{"compound": "4H-SiC", "space_group": "P63mc", "system": "Be on Si's site, 4H polytype, hexagonal (h) Si site, charge -2, no free-carrier scattering, averaged over directions", "method": "r2SCAN + T-matrix and Boltzmann transport", "remark": "this method missed its lab check on dopants that give free carriers; the defect's scattering is probably a little low; the change in the bonds probably reaches beyond the atoms calculated", "threshold defect concentration (lowering the lattice thermal conductivity at 300 K by 10%) [cm⁻³]": 3.6e+19, "threshold defect concentration (lowering the lattice thermal conductivity at 300 K by 50%) [cm⁻³]": 6.2e+20}